{"formula": "rocksalt ScAs", "sg": "#225", "xc": "GGA-PBEsol", "DOS at the Fermi level [states/eV per atom]": 0.135, "G_Hill [GPa]": 56.61, "E_Hill [GPa]": 141.2, "elastic stiffness constant C11 [GPa]": 214.3, "elastic stiffness constant C12 [GPa]": 32.20, "elastic stiffness constant C44 [GPa]": 40.78}
{"formula": "Mo2ZrSe6", "case": "sheet, on the lattice of Hf2ZrSe6", "xc": "r²SCAN", "DOS at the Fermi level [states/eV per atom]": 0.343}